First-principles data

Crystal  Symmetry  Method  Result
Sr5N2Se2  C2/m, monoclinic  MACE-MPA-0 (machine-learned potential)  shear modulus (Hill average) 22.50 GPa; Young's modulus (Hill average) 57.60 GPa; Poisson's ratio (Hill average) 0.280; longitudinal speed of sound in a polycrystal 4.173 km/s; transverse speed of sound in a polycrystal 2.306 km/s; elastic Debye temperature 254.3 K
In3PSb2  P-3m1, trigonal  PET-MAD-S 1.6 (machine-learned potential)  shear modulus (Hill average) 23.16 GPa; Young's modulus (Hill average) 61.25 GPa; elastic constant C11 84.65 GPa; elastic constant C12 39.75 GPa; elastic constant C13 47.24 GPa; elastic constant C33 79.87 GPa
AgLiK2Rb2As2  P-1, triclinic  PBEsol  shear modulus (Hill average) 9.74 GPa; Young's modulus (Hill average) 24.97 GPa; highest zone-centre vibration of the computed cell 446.5 cm⁻¹; energy of mixing from RbKLiAs and RbKAgAs in the P21/m structure -10.80 meV/atom; Poisson's ratio (Hill average) 0.282; longitudinal speed of sound in a polycrystal 3.040 km/s
Ni4Au2Cu2Ag  Cm  MACE-MPA-0 (machine-learned potential)  shear modulus (Hill average) 48.65 GPa; Young's modulus (Hill average) 131.1 GPa; highest zone-centre vibration of the computed cell 204.6 cm⁻¹; energy of mixing from Ni4Au2Ag3 and Ni4Au2Cu3 in the C2/m structure 11.04 meV/atom; Poisson's ratio (Hill average) 0.348; longitudinal speed of sound in a polycrystal 4.207 km/s
LaCuO3  Pbcm  SevenNet-0 (machine-learned potential)  shear modulus (Hill average) 41.90 GPa; Young's modulus (Hill average) 111.4 GPa; Poisson's ratio (Hill average) 0.329; longitudinal speed of sound in a polycrystal 5.291 km/s; transverse speed of sound in a polycrystal 2.669 km/s; elastic Debye temperature 368.4 K
Fe4Sb4SeS3  P1, triclinic  MACE-MPA-0 (machine-learned potential)  shear modulus (Hill average) 80.20 GPa; Young's modulus (Hill average) 196.9 GPa; highest zone-centre vibration of the computed cell 366.1 cm⁻¹; energy of mixing from FeSbSe and FeSbS in the P21/c structure 8.403 meV/atom; Poisson's ratio (Hill average) 0.228; longitudinal speed of sound in a polycrystal 5.611 km/s
In6MnZr3  Pm, monoclinic  PET-OMat-S (machine-learned potential)  shear modulus (Hill average) 42.75 GPa; Young's modulus (Hill average) 109.5 GPa; highest zone-centre vibration of the computed cell 189.6 cm⁻¹; energy of mixing from Mn2In3 and Zr2In3 in the P4/m structure 14.22 meV/atom; Poisson's ratio (Hill average) 0.281; longitudinal speed of sound in a polycrystal 4.253 km/s
SnHgTl2Te4  I-42m, tetragonal  r2SCAN  shear modulus (Hill average) 11.74 GPa; Young's modulus (Hill average) 30.05 GPa; elastic constant C11 33.19 GPa; elastic constant C12 17.22 GPa; elastic constant C13 13.76 GPa; elastic constant C33 50.91 GPa
NbRbCl6  R-3, rhombohedral  r2SCAN  shear modulus (Hill average) 7.46 GPa; Young's modulus (Hill average) 18.85 GPa; elastic constant C11 21.82 GPa; elastic constant C12 7.83 GPa; elastic constant C13 7.66 GPa; elastic constant C33 30.80 GPa
RhRbCs3O4  Cm, monoclinic  MACE-MPA-0 (machine-learned potential)  shear modulus (Hill average) 8.69 GPa; Young's modulus (Hill average) 23.01 GPa; highest zone-centre vibration of the computed cell 613.4 cm⁻¹; energy of mixing from Cs4RhO4 and Rb4RhO4 in the C2/m structure 2.045 meV/atom; Poisson's ratio (Hill average) 0.324; longitudinal speed of sound in a polycrystal 2.634 km/s
BaMgSe2O8  R-3  PBEsol  shear modulus (Hill average) 30.06 GPa; Young's modulus (Hill average) 75.14 GPa; elastic constant C11 106.6 GPa; elastic constant C12 33.03 GPa; elastic constant C13 32.78 GPa; elastic constant C33 58.73 GPa
GaCu2Y2  C2/c, monoclinic  MACE-MPA-0 (machine-learned potential)  shear modulus (Hill average) 24.43 GPa; Young's modulus (Hill average) 65.91 GPa; Poisson's ratio (Hill average) 0.349; longitudinal speed of sound in a polycrystal 4.112 km/s; transverse speed of sound in a polycrystal 1.980 km/s; elastic Debye temperature 244.3 K
half-Heusler NiTiGe  -  HISS  shear modulus (Hill average) 100.3 GPa; Young's modulus (Hill average) 252.6 GPa; elastic constant C11 284.7 GPa; elastic constant C12 120.6 GPa; elastic constant C44 114.7 GPa; Poisson's ratio (Hill average) 0.260
GaInCo6Sc4  P-3m1, trigonal  PET-OMat-S (machine-learned potential)  shear modulus (Hill average) 32.39 GPa; Young's modulus (Hill average) 88.98 GPa; highest zone-centre vibration of the computed cell 287.5 cm⁻¹; energy of mixing from Sc2Co3Ga and Sc2Co3In in the P63/mmc structure 6.693 meV/atom; Poisson's ratio (Hill average) 0.373; longitudinal speed of sound in a polycrystal 4.912 km/s
CuPt3Co2  P4/mmm, tetragonal  SevenNet-l3i5 (machine-learned potential)  shear modulus (Hill average) 75.34 GPa; Young's modulus (Hill average) 200.5 GPa; elastic constant C11 339.6 GPa; elastic constant C12 83.73 GPa; elastic constant C13 167.6 GPa; elastic constant C33 254.8 GPa
Sc3LuGe4  Cm, monoclinic  PET-OMat-S (machine-learned potential)  shear modulus (Hill average) 57.56 GPa; Young's modulus (Hill average) 141.7 GPa; highest zone-centre vibration of the computed cell 248.0 cm⁻¹; energy of mixing from ScGe and LuGe in the Cmcm structure 9.203 meV/atom; Poisson's ratio (Hill average) 0.231; longitudinal speed of sound in a polycrystal 5.129 km/s